Compound, Case, Functional, Remark, Result
non-crystalline SiO2 with 4.1 surface OH groups per square nanometer, "reaction O-H* + TiBr4 → O-TiBr3* + HBr at a full inhibitor layer of (dimethylamino)trimethylsilane (bound by SiMe3(NMe2) + H* → SiC3H9* + C2H7N; 2.8 per nm²), at a gas pressure of 10 Pa, in a 1.45 nm² simulation cell", transition-state theory on optB88-vdW//r2SCAN+rVV10, not checked against measurements; one patch of a glass that a learned potential made; the slab has a lower form; with estimated vibrations, "log10 of the net turnover frequency in s⁻¹ at 250 °C, neglecting competing reactions -15.7; log10 of the net turnover frequency in s⁻¹ at 400 °C, neglecting competing reactions -12.4; log10 of the net turnover frequency in s⁻¹ at 550 °C, neglecting competing reactions -10.3"
bare Cu(111), "reaction [C5H4N]* + Ru(chd)(CO)3 → [C5H4N]Ru(chd)(CO)2* + CO (Ru(chd)(CO)3 = tricarbonyl(1,3-cyclohexadiene)ruthenium) at a full inhibitor layer of pyridine (bound by pyridine → C5H4N* + ½ H2; 4.7 per nm²), less one molecule per cell,, 1.48 nm² cell, gas at 10 Pa", transition-state theory on r2SCAN+rVV10, "not checked against measurements; from a constrained structure, not a true saddle; with estimated vibrations", "log10 of the prefactor of the reaction from the adsorbed state in s⁻¹ at 250 °C 14.1; log10 k_fwd (k_fwd in s⁻¹, adsorbed reactant) at 250 °C -17.8"
bare Ru(0001) slab, "H2 adsorbed on a full inhibitor layer of 1-hexyne (bound by BuCCH → C6H9* + ½ H2; 6.3 per nm²), supercell area of 1.57 nm²", RPBE//r2SCAN+rVV10, r2SCAN+rVV10 missed its lab check on layers' densities and losses, molecular adsorption energy (negative if bound) 0.04 eV
"chlorinated monoclinic HfO2(-111), with 2.3 terminal Cl and 6.9 bridging Cl per nm²", "reaction Mo(PhEt)2 → Mo(PhEt)* + PhEt (Mo(PhEt)2 = bis(ethylbenzene)molybdenum), 1.31 nm² cell, gas at 10 Pa", transition-state theory on r2SCAN+rVV10, this method missed its lab check on sticking probabilities; a lower path may exist; a spin crossing wasn't calculated; an electron probably moves on adsorption; includes the strain of a crowded layer; the saddle may be that of another motion, "Arrhenius activation energy at 250 °C, relative to the adsorbed state 1.69 eV; log10 of the prefactor of the reaction from the adsorbed state in s⁻¹ at 250 °C 13.5; log10 k_fwd (k_fwd in s⁻¹, adsorbed reactant) at 250 °C -2.8"
bare W(110) slab, "reaction MoOF4 → MoOF4* (between the inhibitors) at a full inhibitor layer of butanethiol (bound by BuSH → C4H9S* + ½ H2; 6.1 per nm²), less one molecule per cell,, at a gas pressure of 10 Pa, in a 1.48 nm² simulation cell", transition-state theory on r2SCAN+rVV10, "not checked against measurements; from a constrained structure, not a true saddle; the adsorbed precursor is ionized, so this holds only at about one per cell; the reference layer relaxed to a lower form; the top may be a constrained point on the way into the layer; with estimated vibrations", "log10 of the net turnover frequency in s⁻¹ at 250 °C, neglecting competing reactions 4.2; log10 of the net turnover frequency in s⁻¹ at 400 °C, neglecting competing reactions 4.2; log10 of the net turnover frequency in s⁻¹ at 550 °C, neglecting competing reactions 3.8"
bare TiN(100) slab, "Mo(CO)6 adsorbed on a full inhibitor layer of iodoethane (bound by EtI → C2H5* + I*; 1.7 per nm²), less one molecule per cell,, supercell area of 1.78 nm²", optB88-vdW//r2SCAN+rVV10, not checked against measurements; its electronic state is in doubt, molecular adsorption energy (negative if bound) -1.26 eV
"amorphous WO3 with 4.1 OH per nm² (a model of tungsten's native oxide), carrying the product of O-H* + Mo(NtBu)2(NMe2)2 → O-Mo(NtBu)2(NMe2)* + HNMe2", "reaction Mo(NtBu)2(NMe2)* + H2 → MoH(NtBu)2* + HNMe2, at a gas pressure of 10 Pa, in a 1.46 nm² simulation cell", transition-state theory on r2SCAN+rVV10, not checked against measurements; one patch of a glass that a learned potential made; the precursor's own reaction is doubtful, "Arrhenius activation energy at 250 °C, relative to the adsorbed state 1.35 eV; log10 of the prefactor of the reaction from the adsorbed state in s⁻¹ at 250 °C 10.9; log10 k_fwd (k_fwd in s⁻¹, adsorbed reactant) at 250 °C -2.1; log10 of the backward rate constant (s⁻¹) at 250 °C 1.3; E_a for desorption of the gaseous product (Arrhenius, 250 °C) 0.62 eV; log₁₀ of the Arrhenius prefactor for desorption of the gaseous reaction product, in s⁻¹, at 250 °C 17.6"